Simulation summary

Measurements on V3Rh (Pm-3n) find a band gap of 0 eV (A15, a metal, no gap). According to HSE06, V3Rh [Pm-3n] has a computed electronic band gap of 0.0 eV.
According to HSE06, trigonal Al4 As5 Bi1 In2 [P3m1] has a computed Eg (direct) of 0.492 eV.
At the PET-MAD-S 1.6 (machine-learned potential) level, rhombohedral ordered InAs0.2Sb0.8 [R-3m] shows a lowest q = 0 optical phonon frequency ν_opt (minus sign if imaginary) of 38.79 cm^-1.
According to PET-OMat-S (machine-learned potential), orthorhombic B4 Cu2 Mo1 [Immm] (uniaxial strain ε = +0.75% along [010]) has a ΔE vs. the undeformed cell of 0.386 meV/atom and a uniaxial stress (+ tensile, − compressive) of 1.800 GPa.
At the PBEsol+DMFT level, Nb2S2SeTe [Pm] (on the lattice of Ti2S2SeTe) shows a maximum dynamically screened moment of a d shell in the paramagnetic state of 0.229 μ_B, a largest instantaneous d-electron local moment of 1.712 μ_B and a quasiparticle mass enhancement factor m*/mb of 1.123.
At the PBEsol+DMFT level, B19 TiAu martensite ([010] axis strained by +1.5%, remaining dimensions unchanged) shows a maximum dynamically screened moment of a d shell in the paramagnetic state of 0.610 μ_B, a largest instantaneous d-electron local moment of 1.750 μ_B and a quasiparticle mass enhancement factor m*/mb of 1.641.
At the MN12-L level, rhombohedral Ag1 Mg4 Pt2 [R-3m] (biaxially strained by -1.6% in the (0001) plane) shows a computed electronic band gap of 0.0 eV.
According to r2SCAN, Ni5CuGa4 [P4/mmm] (-2.4% biaxial strain in the (001) plane, other dimensions held) has a mean nearest-neighbour (NN) spacing of 2.430 Å, a smallest first-neighbour distance of nickel of 2.402 Å and a largest Ni–ligand distance in the first coordination shell of 2.877 Å.